Computed values

[HSE06+SOC] MgHg4Se5 (I-4m2), holes: Seebeck coefficient at 600 K (doping 1e+18 per cm³) = 31 μV/K, Seebeck coefficient at 600 K (doping 1e+19 per cm³) = 372 μV/K, Seebeck coefficient at 600 K (doping 1e+20 per cm³) = 203 μV/K, Seebeck coefficient at 600 K (doping 1e+21 per cm³) = 74 μV/K